Simulation summary

zinc-blende GaAs [F-43m], B on Ga's site next to a vacancy of As, charge +1 by DFT (r2SCAN) (remark: such values missed their lab check; one k-point can split like atoms by about 0.3 eV) => initial-state E_B(defective) − E_B(pristine) for As 3d, averaged over 3 atoms 2.7 Å from the defect center 0.52 eV, initial-state E_B(defective) − E_B(pristine) for As 3d, averaged over 2 atoms 4.0 Å from the defect center 0.24 eV, initial-state E_B(defective) − E_B(pristine) for As 3d, averaged over 2 atoms 4.2 Å from the defect center 0.09 eV